DFT results

Q: What does ωB97M-V/SMD//B3LYP-D4 give for the aqueous cleavage of the B-O bond of [B(OH)F2-OSiH3]⁻ (a cluster model of borosilicate glass) by water (helped by H3PO4) (3 further explicit waters, etchant at 1 mol/L, dissociative path) (remark: this method missed its lab check; no saddle was found, so a constrained structure stands in for it)?
A: The electronic energy at the second saddle point (forming B···O bond) with the separated reactants taken as zero is 3.5 kJ/mol.

Q: What does ωB97M-V/SMD//B3LYP-D4 give for the oxidative attack of H2O2 on the Ge–Sn bond of the Ge(OH)3–SnH3 cluster model of GeSn in water (3 further explicit waters, etchant at 1 mol/L, multistep oxidation) (remark: this method missed its lab check; probably too high, as this functional overestimates saddles with a long O-O bond)?
A: The electronic energy of the second transition state relative to the separated reactants (Sn-O forms, Ge-Sn breaks, O-O breaks and 2 H transfers) is 72.0 kJ/mol.

Q: What does ωB97M-V/SMD//B3LYP-D4 give for the aqueous cleavage of the Ge-O bond of Ge(GeH3)3-OGeH3 (a cluster model of germanium's native oxide) by OH⁻ (3 further explicit waters, etchant at 1 mol/L, associative path) (remark: this method missed its lab check; no saddle was found, so a constrained structure stands in for it)?
A: The ΔE_elec of the Ge–O bond-breaking transition state TS2 vs. separated reactants is -28.9 kJ/mol.

Q: What does ωB97M-V/SMD//B3LYP-D4 give for HO2⁻ oxidation of the silicon–hydrogen bond of Si(OH)3-H in aqueous medium (3 further explicit waters, etchant at 1 mol/L, multistep oxidation) (remark: this method missed its lab check; probably too high, as this functional overestimates saddles with a long O-O bond)?
A: The electronic energy of the second transition state relative to the separated reactants (H-O forms, Si-H breaks, O-O breaks and H transfer) is -6.2 kJ/mol.